1. NaLaHf2O6 (space group Fm-3m): HSE06 theoretical energy band gap 4.63 eV
2. Cu2SnGeO6 (space group R3): SevenNet-l3i5+D3(BJ) (machine-learned potential) lowest ω_opt(Γ) (< 0 if imaginary) 97.06 1/cm
3. TaW2 (space group Fmmm), -2% axial strain in the [100] direction: PBEsol first-shell Ta bond distance (max.) 2.775 Å, average lateral strain 0.627 %
4. Zn2SSe (space group P-4m2), (001) plane strained biaxially by +3%: PBEsol energy relative to the unstrained structure 9.371 meV per atom, avg. in-plane stress (+ = tension) 2.305 GPa
5. CdSb-type zinc monoantimonide, +2% axial strain in the [100] direction: PBEsol energy relative to the unstrained structure 2.213 meV per atom, applied uniaxial stress (σ > 0 for tension) 1.465 GPa
6. CsTi2CP (space group P4mm): PET-MAD-S 1.6 (machine-learned potential) (remark: without LO-TO splitting) highest Γ-point phonon frequency 525 1/cm
7. Pb2HfTiO6 (space group Amm2): r2SCAN+rVV10 (remark: doubtful: it includes the strain energy of another functional's geometry) formation enthalpy -2.77 eV atom⁻¹
8. B4SbAs2P (space group P-42m): PBE formation enthalpy 0.06 eV atom⁻¹